Computed values

- hydroxylated monoclinic HfO2 (-111) facet with 2.3 terminal OH and 2.3 μ-OH groups per nm², surface Hf atom (bonded to 6 O, and to N of the adsorbate; 1.7 Å below the adsorbate-free surface's top heavy atom) beside the adsorbed product of the step O-Hf(NEtMe)3* + H2O → O-Hf(NEtMe)2(OH)* + HNEtMe (earlier: Hf(NEtMe)4 binds at O-H and loses NEtMe as HNEtMe), adsorption density 0.76 nm⁻²: HSE06 ΔSCF on r²SCAN+rVV10 geometries (remark: its lab check passed, but had no case like this; its calibration, in a metal, may not carry over; the product may have lower forms; less sure for a transition metal in a compound) Hf 4f7/2 binding energy (referenced to the vacuum level of the adsorbate-free surface, calibrated to one measured line) 21.40 eV
- low-cristobalite SiO2 (101) facet terminated by single silanols at 4.9/nm², Hf atom (bonded to 4 I, and to O of the surface) of intact adsorbed HfI4, adsorption density 0.61 nm⁻²: r²SCAN ΔSCF on r²SCAN+rVV10 geometries (remark: its lab check passed, but had no case like this; its calibration, in a metal, may not carry over; less sure for a transition metal in a compound) Hf 4f7/2 binding energy (referenced to the vacuum level of the adsorbate-free surface, calibrated to one measured line) 22.72 eV